DFT results

Within rev-vdW-DF2, Hf(CpH)(NH2) adsorbed on Hf/N-terminated HfN(100) is found to have a shortest bond from adsorbate Hf to surface N of 2.13 Å, a shortest bond from adsorbate Hf to surface Hf of 3.12 Å, a shortest bond from adsorbate C to surface Hf of 2.47 Å, a shortest bond from adsorbate N to surface Hf of 2.30 Å, a longest Hf-C bond length within the adsorbate of 2.46 Å and a longest C-C bond length within the adsorbate of 1.55 Å.